Simulation summary

Crystal & Symmetry & System & Method & Defect formation energy [eV] \\
\hline
trigonal Mo$_{3}$VS$_{5}$Se$_{3}$ & P3m1 & neutral Mo vacancy (site 3 of 3), 36-atom cell, chemical potentials of the pure elements & rVV10 & 5.04 \\